{"formula": "clean InP(110)", "case": "reaction Bi (adatom) + P (top layer) → Bi (top layer) + P (adatom) (incorporation of an adatom), 1.47 nm² cell", "xc": "r2SCAN+rVV10", "remark": "not checked against measurements", "E_inc (negative = favorable) [eV]": 0.58}